DFT results

[binary-encounter-Bethe (BEB) theory on Hartree-Fock orbitals with an ωB97M-V threshold] gaseous NClBr2, name: dibromochloroamine (remark: not checked against measurements): total electron-impact ionization cross section at 10 eV = 0.0164 Å², total electron-impact ionization cross section at 12 eV = 0.380 Å², total electron-impact ionization cross section at 15 eV = 2.03 Å², total electron-impact ionization cross section at 20 eV = 4.94 Å², total electron-impact ionization cross section at 30 eV = 8.79 Å², total electron-impact ionization cross section at 50 eV = 11.8 Å²
[RPBE ΔSCF on r2SCAN+rVV10 geometries] bare Rh(111), surface Rh atom (bonded to H and 9 Rh, and to C of the adsorbate; 0.2 Å above the adsorbate-free surface's top heavy atom) beside reacted HCOOH (split into CHO2 (on Rh) and H (on Rh)), coverage 1.01 per nm² (remark: other products may be lower): core-level Rh 3d5/2 binding energy (from the Fermi level, calibrated to one measured line) = 307.32 eV, core-level Rh 3d5/2 binding-energy shift (relative to the substrate's own line) = 0.10 eV
[r2SCAN+rVV10] perovskite NaTaO3, (001) film at -1% biaxial strain, space group Pnma, pseudocubic axes a ≤ b (remark: not checked against measurements): lattice constant a = 3.829 Å, lattice constant b = 3.829 Å, lattice constant c = 3.890 Å, volume per formula unit = 57.02 Å³, mean bond angle at the anions that join octahedra = 154.3 degrees
[DFT-r2SCAN] amorphous InGaZnO4 quenched at 270 K/ps, Ga atom (neighbours O at 1.85, 1.86, 1.86 and 1.93 Å; nearest metal In at 3.05 Å; 2.41 Å from the defect) at an O vacancy (charge +2; the missing O was bonded to 1 In and 2 Ga; nearest metals Ga at 2.1 Å, In at 2.2 Å, Ga at 2.4 Å, Zn at 3.0 Å and Ga at 3.0 Å) (remark: not checked against measurements; a learned potential made the glass; includes a lasting rearrangement of the glass; without the cell's charged background, about 0.2 eV higher per unit of positive charge; with the core hole its sign may differ): initial-state Ga 1s binding-energy shift (relative to its element's mean in the defect-free film) = 0.52 eV, initial-state Ga 1s binding-energy shift (relative to the same atom without the defect) = 0.26 eV